F on O's site in amorphous In-Ga-Zn oxide (In:Ga:Zn = 1:1:2) (at an O site originally bonded to Ga at 1.92 Å, Zn at 1.94 Å, Zn at 2.03 Å, In at 2.20 Å) was studied in DD-PBE0 (remark: a learned potential made the glass; not checked against measurements; one site in one model), where its reaction energy for filling the oxygen vacancy with ½F₂ (charge state 0 → +1, Fermi level at the CBM, negative if favorable) equals -4.14 eV and its reaction energy for filling the oxygen vacancy with ½F₂ (charge state +2 → +1, Fermi level at the CBM, negative if favorable) equals -4.93 eV.